Computed values

Task: estimate the EAM (force field) result for CuNiCo (Imm2).
Answer: lowest optical phonon frequency at Γ (imaginary shown as negative) 161.5 cm^-1

Task: estimate the PET-MAD-S 1.6 (machine-learned potential) result for Ag2CaGe2 (I4/mmm) (remark: without LO-TO splitting).
Answer: ω_max(Γ) 264 cm^-1

Task: estimate the DFT-PBEsol result for K4BaSnSe2Te2 (Pm).
Answer: volume per atom 43.2 Å^3/atom

Task: estimate the mBEEF result for Pd5Fe4 (I4/mmm).
Answer: N(E) within ~0.2 eV of EF 0.861 states/eV per atom, spin polarization near the Fermi level -69.10 % and highest spin magnetic moment among all atomic sites 3.250 Bohr magnetons

Task: estimate the PET-OMat-S+D3(BJ) (machine-learned potential) result for ZnCsSb (P-6m2).
Answer: compression modulus 25 GPa

Q: What does DFT-PBEsol give for Zn3CdSeTe3 (Amm2)?
A: The computed lowest direct bandgap is 0.835 eV.

Q: What does PET-OMat-S (machine-learned potential) give for Sn2Mo2CGe3 (Pmm2)?
A: The volume per atom is 21.1 Å^3/atom.

Task: estimate the PET-OMAD-S (machine-learned potential) result for LuCN2F (Cmcm) (remark: doubtful: it relaxed to a cell whose proportions differ from the given one's by over 8%).
Answer: volume per atom 11.5 Å^3/atom

Task: estimate the PET-OMat-S (machine-learned potential) result for Cd5SeTe4 (Imm2).
Answer: compression modulus 36 GPa

Q: What does SevenNet-l3i5 (machine-learned potential) give for Sr2HfPtO6 (C2/m) (+1.5% biaxial strain in the (001) plane)?
A: The volume per atom is 13.5 Å^3/atom.

Q: What does HISS give for Sn2C9Si (P3m1)?
A: The volume per atom is 9.6 Å^3/atom.

Task: estimate the PET-OMAD-S (machine-learned potential) result for Mo2Nb (Cmcm).
Answer: compression modulus 223 GPa

Q: What does DFT (r2SCAN) give for AlGaN2 (P4/mmm) (at 6 GPa)?
A: The lowest optical phonon frequency at Γ (imaginary shown as negative) is 245.6 cm^-1.

Q: What does DFT (r2SCAN) give for ZnK4Sb2 (R-3m) (-2% biaxial strain in the (10-10) plane)?
A: The strain perpendicular to the (10-10) plane is 1.293 %.

Q: What does vdW-DF3-opt1 give for CuMgAs (P63/mmc)?
A: The N(E) within ~0.2 eV of EF is 0.090 states/eV per atom.

Task: estimate the DFT (r2SCAN) result for MgCd3S2Se2 (P3m1).
Answer: volume per atom 26.5 Å^3/atom

Task: estimate the DFT-PBEsol result for TaGeSi (C2/c).
Answer: volume per atom 15.1 Å^3/atom

Task: estimate the DFT (r2SCAN) result for Be2KCsBr6 (Cm) (+1.5% biaxial strain in the (100) plane, other dimensions held).
Answer: elastic strain energy 1.636 meV atom⁻¹ and average in-plane stress (tensile positive) 0.505 GPa

Q: What does hybrid DFT (HSE06) give for SnCdCu2SeTe3 (Cm) (-1.5% uniaxial strain along [010])?
A: The computed lowest direct bandgap is 0.696 eV, the elastic strain energy is 1.225 meV atom⁻¹ and the tension-positive uniaxial stress is -0.901 GPa.

Q: What does r2SCAN-L give for HfAuAl (P63/mmc) (on the lattice of NbAuAl)?
A: The N(E) within ~0.2 eV of EF is 0.730 states/eV per atom.

Q: What does r2SCAN+D3(BJ) give for Sc2O (P63mc) (on the lattice of Sc2N)?
A: The computed energy gap is 0.00 eV.

Q: What does PET-OMat-S (machine-learned potential) give for TiZr7N4 (Imm2)?
A: The volume per atom is 15.7 Å^3/atom.

Q: What does TM give for InPS2Se2 (C2)?
A: The direction-averaged hole mass mh (harmonic mean) is 0.690 mₑ.

Q: What does SG4 give for TiNb3 (P4/mmm)?
A: The lowest optical phonon frequency at Γ (imaginary shown as negative) is 105.3 cm^-1.

Task: estimate the DFT (r2SCAN) result for In4AgNi (P4/mmm).
Answer: lowest optical phonon frequency at Γ (imaginary shown as negative) 71.33 cm^-1

Task: estimate the r2SCAN+SOC result for InZn2Sc3 (P4/mmm).
Answer: volume per atom 19.7 Å^3/atom

Q: What does DD-RSH-CAM give for BeBa2N2 (I4/mmm)?
A: The computed energy gap is 2.14 eV.

Task: estimate the GW (G0W0 from PBE) result for RhMn3 (Pm-3m) (+2.25% biaxial strain in the (001) plane).
Answer: computed energy gap 0.00 eV

Task: estimate the PET-MAD-S 1.6+D3(BJ) (machine-learned potential) result for InAl2PAs2 (Imm2) (at 1 GPa).
Answer: volume per atom 23.1 Å^3/atom

Task: estimate the PET-OMAD-S (machine-learned potential) result for Hg2Cd2SeTe3 (R3m).
Answer: compression modulus 42 GPa

Q: What does MACE-MPA-0 (machine-learned potential) give for CaSrCs2Br6 (Fm-3m)?
A: The ΔEf is -2.15 eV atom⁻¹.

Task: estimate the hybrid DFT (HSE06) result for PtZrHfS6 (Cm).
Answer: computed energy gap 1.88 eV